DFT results

AuTa in Cmme
functional: WC
volume: 17.5 A^3/atom

GeMg4O8Sn in F-43m
functional: rigid-ion Morse (force field)
bulk modulus: 152 GPa

HfS2 in Pbcn
functional: MS-B86bl
volume: 22.2 A^3/atom

At3CsRb2 in P-3m1
functional: PBEsol
remark: without LO-TO splitting
top zone-centre optical mode: 80 1/cm

Mg4SiGeO8 in P3m1
functional: LDA
remark: doubtful: it includes the strain energy of another functional's geometry
formation energy: -2.90 eV per atom

Bi2K2PbSn in P3m1
functional: PBEsol
minimum optical phonon frequency ω_min at the Γ point (imaginary modes negative): 25.44 1/cm

MoNi in P4/mmm
functional: LDA
DOS near EF (about ±0.2 eV): 1.113 states/eV per atom
average band velocity magnitude at EF: 3.932 10⁵ m/s
arithmetic mean of the Voigt and Reuss shear moduli: 100.8 GPa
Young's modulus E in the Hill approximation: 269.9 GPa
elastic stiffness constant C11: 480.2 GPa
elastic stiffness constant C12: 131.4 GPa

InAl2NAs2 in Cm
functional: PBEsol
remark: without LO-TO splitting
top zone-centre optical mode: 629 1/cm

AlInMg4Pt2 in P-6m2
functional: PET-OMAD-S (machine-learned potential)
remark: without LO-TO splitting
top zone-centre optical mode: 309 1/cm

MoPd2Ir in Cmcm
functional: SOGGA11
volume: 14.9 A^3/atom

γ′-Co3Ti, (110) biaxial strain, ε = -1.2%
functional: PBEsol
remark: doubtful: the cells may be in different spin or electronic states, so their differences needn't come from the stated change; without LO-TO splitting
top zone-centre optical mode: 298 1/cm

Cl6CsLi2Rh in R-3
functional: PBEsol
static relative permittivity: 6.1

AuHf3 in Pm-3n
functional: PBEsol
formation energy: -0.32 eV per atom

AuBr4K5 in C2/m, using the K5AuCl4 cell parameters
functional: evGW@r2SCAN
calculated band gap: 6.40 eV

C4Mo3Nb5 in Cm
functional: BEEF-vdW
volume: 13.6 A^3/atom

CaMgO6Pd2 in Amm2
functional: r2SCAN
formation energy: -1.54 eV per atom